Computed values

We ran EAM (force field) on NiPt2Au9 (C2/m) (+3% biaxial strain parallel to (001), zero out-of-plane strain) and found that its strain-induced change in total energy is 30.51 meV per atom and its average in-plane normal stress (+ tensile, − compressive) is 9.124 GPa.

We ran DFT (LDA) on Sn2O3 (tin sesquioxide) (R-3) (+2.4% biaxial strain parallel to (0001), zero out-of-plane strain) (remark: doubtful: it relaxed to a cell whose proportions differ from the given one's by over 8%) and found that its strain-induced change in total energy is 11.74 meV per atom and its average in-plane normal stress (+ tensile, − compressive) is 4.646 GPa.

When Li7TaO6 (R3) (+2.4% uniaxial strain parallel to [0001]) is calculated with DFT-PBEsol, the strain-induced change in total energy is 2.324 meV per atom and the σ_uniaxial (tensile > 0) is 3.373 GPa.

When Ti3Cu4 (I4/mmm) (+1% (001) biaxial strain) is calculated with EAM (force field), the strain-induced change in total energy is 0.572 meV per atom and the average in-plane normal stress (+ tensile, − compressive) is 0.731 GPa.